When an ordered monolayer of the amine C10H6F17N (R-NH2 → RNH2*, R = 1H,1H,2H,2H-perfluorodecyl) on adsorbate-free Al(111) surface (areal density 2.42 nm⁻², 1-molecule supercell) is calculated with optB88-vdW on rev-vdW-DF2 geometries (remark: not checked against measurements; noisy by about 0.05 eV), the bare-substrate work function is 4.21 eV.